Calculated properties

compound; space group; method; result
CdMn(CO3)2; No. 148; r2SCAN+U; "band gap pressure coefficient 18.4 meV/GPa; calculated band-gap deformation potential dE_g/d ln V -1.90 eV; calculated volume deformation potential of the minimum direct band gap -1.21 eV; logarithmic derivative of the magnetic moment with respect to volume 0.04; bulk modulus 103 GPa"
BaCuB2O5; No. 5; r2SCAN; "Bader partial charge averaged over Ba sites 1.67 e; Bader partial charge averaged over Cu sites 1.20 e; Bader partial charge averaged over B sites 2.41 e; Bader partial charge averaged over O sites -1.54 e"
NiGaBO4; No. 63; r2SCAN+U; "average Bader volume per Ni atom 8.5 Å³; average Bader volume per Ga atom 8.2 Å³; average Bader volume per B atom 1.2 Å³; average Bader volume per O atom 11.1 Å³"
AuRh(SO4)2; No. 12; r2SCAN shifted to the HSE06 gap; "principal refractive index at 589 nm (axis inclined 39° to c) 1.97; refractive index n_b at 589 nm 2.01; RI at 589 nm (vibration direction 47° from a) 2.15"
Ag3BrCl2; No. 9; r2SCAN+rVV10; CBM effective mass 0.29 m0
YMnC2; No. 194; r2SCAN; "Bader partial charge averaged over Y sites 1.76 e; Bader partial charge averaged over Mn sites 0.84 e; Bader partial charge averaged over C sites -1.30 e"
Sr2YPtO6; No. 14; r2SCAN; C46 3.5 GPa
Zn2SnSiAs4; I-42m; r2SCAN; "electric field gradient (EFG) V_zz at silicon nuclei -0.39 ×10²¹ V/m²; asymmetry parameter η of the Si EFG tensor 0.00; electric field gradient (EFG) V_zz at arsenic nuclei -17.6 ×10²¹ V/m²; asymmetry parameter η of the As EFG tensor 0.72; size of the As NMR quadrupolar coupling C_Q 132 MHz; As NQR frequency ν_NQR (highest line) 71.7 MHz"
VRuRhZn; No. 216; r2SCAN; formation energy -0.5 eV per atom
Fe3Ni2Pt2; No. 12; r2SCAN; cell volume per atom 13 Å³ per atom
CaAgGa2Al2; No. 164; r2SCAN; DOS(E_F) 0.29 per eV per atom
Cu2TcI6; No. 148; r2SCAN+rVV10; energy separation to the next valence band of the same spin 0.00 eV